Calculated properties

Formula; Space group; Case; Functional; Calculated bandgap energy [eV]
Ag5Ga4; I4/mmm; -; DFT-r2SCAN; 0.00
V3C; Pmmn; (1 0 0) face, 10.4 Å thick layer; TM; 0.00
ordered MgS0.5Se0.5; Pmn21; -; HSEsol; 3.67
Pt3Ag5; P4/mmm; (1 1 0) face, 9.9 Å thick layer; DFT-PBEsol; 0.00